DFT results

Formula & Space group & System & Functional & Remark & E$_{form}$ [eV] \\
\hline
Hf$_{4}$Se$_{5}$Te$_{3}$ & Pm, No. 6 & neutral vacant Hf site (next to 3 Se and 3 Te), relative to the pure elements, supercell of 24 atoms & r2SCAN+D3(BJ)+SOC & doubtful: it includes the strain energy of another functional's geometry & 5.98 \\
Cd$_{3}$Hg$_{2}$S$_{8}$Zn$_{3}$ & P3m1, No. 156 & neutral Cd self-interstitial, relative to the pure elements, supercell of 48 atoms & PBEsol & - & 1.48 \\
TiFe2Ga & Fm-3m & neutral Ga-on-Ti antisite, 32-atom cell, from the pure elements & PBEsol & - & 1.06 \\
Zr2AuZn & P4/mmm & neutral Zn-on-Au antisite, 32-atom cell, from the pure elements & PBEsol & - & 0.50 \\
Sc6Ga2O & Fm-3m & neutral Sc-on-Ga antisite, 36-atom cell, from the pure elements & LDA & doubtful: it includes the strain energy of another functional's geometry & 1.95 \\
TiNb2Pt & P42/mmc & neutral Nb-on-Ti antisite, 32-atom cell, from the pure elements & r2SCAN+SOC & doubtful: it includes the strain energy of another functional's geometry & 0.34 \\
C$_{2}$Ge$_{5}$Si$_{9}$ & Pm, No. 6 & neutral vacant Si site (site 8 of 9), relative to the pure elements, supercell of 32 atoms & MACE-MPA-0 (machine-learned potential) & - & 1.33 \\
As$_{3}$In$_{4}$P & R$\bar{3}$m, No. 166 & neutral vacant As site (site 2 of 2), relative to the pure elements, supercell of 32 atoms & PET-OMat-S (machine-learned potential) & - & -0.04 \\
TaIrRh & P63/mmc & neutral Rh vacancy, 36-atom cell, from the pure elements & r2SCAN+SOC & - & 0.89 \\
CaF$_{6}$LaNa & P3, No. 143 & neutral vacant F site (next to 2 Ca, 8 F, 1 La and 1 Na), relative to the pure elements, supercell of 27 atoms & HSE06 & - & 6.67 \\
Al$_{8}$Cu$_{2}$Ni$_{3}$Rh$_{3}$ & P4/mmm, No. 123 & neutral Rh-on-Al antisite defect (14-fold site), relative to the pure elements, supercell of 32 atoms & r²SCAN & - & 1.41 \\
MnAu7In2Sb2 & I4/mmm & neutral Sb-on-In antisite, 24-atom cell, from the pure elements & PBEsol & not the ground state & 0.27 \\
AuCu$_{5}$ & Cmmm, No. 65 & neutral vacant Au site, supercell of 36 atoms, under gold-rich conditions & PBEsol & - & 1.63 \\
NbMoNi2Al4 & P-4m2 & neutral Mo-on-Al antisite (next to 4 Al, 2 Mo, 2 Nb and 4 Ni), 32-atom cell, from the pure elements & r²SCAN & - & 0.82 \\
BiGeLiTe$_{3}$ & P3m1, No. 156 & neutral Te-on-Bi antisite defect, relative to the pure elements, supercell of 24 atoms & LDA & doubtful: it includes the strain energy of another functional's geometry & 1.29 \\
Mg3Ru3Ga2B & P-62m & neutral Mg-on-Ru antisite, 27-atom cell, from the pure elements & r²SCAN & - & 0.61 \\